Computed values

DFT (LDA) predicts that quaternary Heusler MnCoNiSn (-1% biaxial strain in the (001) plane) has a DOS within ~0.2 eV of E_F of 0.924 states/eV per atom, an average electron speed at the Fermi level of 3.103 10⁵ m/s, a near-E_F spin polarization of -42.14 % and a highest spin moment of any atom of 3.279 Bohr magnetons.